Simulation summary

Within r2SCAN, the (111) surface plane of MnFeNi₂B₃ (Pnma) is found to have a work function of 4.64 eV. Y2SbO4(AsO4) (P2/c) (wavelength: 193, thickness: 1000, diameter: 30, bias: 2, gap: HSE06, bands: semilocal) was studied in AMSET (on r²SCAN's bands), where its mobility of electrons in the photodiode equals 23.5 cm²/(V s) and its mobility of holes in the photodiode equals 1.3 cm²/(V s).